| compound | system | functional | remark | min E_seg vs. substitutional solute in bulk RuAl (E_seg < 0: segregation favored) [eV] |
|---|---|---|---|---|
| Mn substituting for Ru at the Σ5 (210)[001] symmetric tilt grain boundary in CsCl-type RuAl | one solute atom per 1.19 nm² | RPBE | not checked against measurements | -0.59 |